Calculations on V4C3 [C2/m] with PBEsol yield a frequency of the lowest Γ-point optical mode (negative values denote imaginary frequencies) of 229.3 cm-1, a λ$_{ep}$ of 0.338 and an electron MFP at 300 K of 5.581 nm.

With HSE06, we obtain for wurtzite MgTe [#186] (uniaxial ε_[11-20] = -3%, ε$_{⊥}$ = 0) a frequency of the lowest Γ-point optical mode (negative values denote imaginary frequencies) of 37.68 cm-1.

With PET-MAD-S 1.6 (machine-learned potential), we obtain for the Ti-Mo compound Ti$_{3}$Mo [#71] a frequency of the lowest Γ-point optical mode (negative values denote imaginary frequencies) of 130.6 cm-1.

Calculations on NaInZrF$_{6}$ (sodium indium zirconium fluoride) [#149] with PET-MAD-S 1.6 (machine-learned potential) yield a frequency of the lowest Γ-point optical mode (negative values denote imaginary frequencies) of 39.90 cm-1.